DFT results

r2SCAN+DMFT at 600 K with no U on the anions gives MnNi3Nd4O12 [P-1] an E(α = 5 μm⁻¹) in DMFT (insulator) of 1.0 eV, an α_sol (200 nm film, DMFT) of 81.4 %, an optical absorption coefficient α at λ = 633 nm (DMFT) of 9.9 per μm and a R(633 nm) from DMFT of 18 %.
r2SCAN+DMFT at 600 K with no U on the anions gives V2HfO6 [C2/m] an E(α = 5 μm⁻¹) in DMFT (insulator) of 4.1 eV, a fraction of incident solar energy absorbed by the 200 nm insulating layer in DMFT of 47 %, an optical absorption coefficient α at λ = 633 nm (DMFT) of 4.0 per μm and a R(633 nm) from DMFT of 14 %.
PBEsol+DMFT at 600 K with no U on the anions predicts that alpha-Fe2O3 has an E(α = 5 μm⁻¹) in DMFT (insulator) of 3.1 eV, an optical absorption coefficient α at λ = 633 nm (DMFT) of 0.0 per μm, a R(633 nm) from DMFT of 11 %, an Eg (paramagnetic, DMFT optics) of 3.0 eV and an α_sol (200 nm film, DMFT) of 5.1 %. In the lab, Fe2O3 (R-3c) shows a band gap of 2.2 eV (α, pure).
r2SCAN+DMFT at 600 K with no U on the anions predicts that Fe2La2S5 [Cmc21] (remark: with a gap that is probably too wide) has an E(α = 5 μm⁻¹) in DMFT (insulator) of 1.8 eV, a fraction of incident solar energy absorbed by the 200 nm insulating layer in DMFT of 58 %, an optical absorption coefficient α at λ = 633 nm (DMFT) of 5.8 per μm and a R(633 nm) from DMFT of 27 %.
PBEsol+DMFT at 600 K with no U on the anions gives double perovskite Ca2FeWO6 [P21/c] an E(α = 5 μm⁻¹) in DMFT (insulator) of 1.9 eV, an optical absorption coefficient α at λ = 633 nm (DMFT) of 5.5 per μm, a R(633 nm) from DMFT of 20 %, an Eg (paramagnetic, DMFT optics) of 1.3 eV and an α_sol (200 nm film, DMFT) of 44.1 %.
r2SCAN+DMFT at 600 K with no U on the anions predicts that VZrO4 [P2/c] has an E(α = 5 μm⁻¹) in DMFT (insulator) of 3.2 eV, an α_sol (200 nm film, DMFT) of 37 %, an optical absorption coefficient α at λ = 633 nm (DMFT) of 2.6 per μm and a R(633 nm) from DMFT of 19 %.
PBEsol+DMFT at 600 K with no U on the anions gives Ti4Fe3CaO12 [Im-3] an E(α = 5 μm⁻¹) in DMFT (insulator) of 1.3 eV, an optical absorption coefficient α at λ = 633 nm (DMFT) of 11.2 per μm, a R(633 nm) from DMFT of 24 %, an Eg (paramagnetic, DMFT optics) of 0.5 eV and a fraction of incident solar energy absorbed by the 200 nm insulating layer in DMFT of 71 %.
r2SCAN+DMFT at 600 K with no U on the anions gives V3Ga2O8 [C2/c] an E(α = 5 μm⁻¹) in DMFT (insulator) of 1.3 eV, an α_sol (200 nm film, DMFT) of 60.1 %, an optical absorption coefficient α at λ = 633 nm (DMFT) of 5.6 per μm and a R(633 nm) from DMFT of 16 %.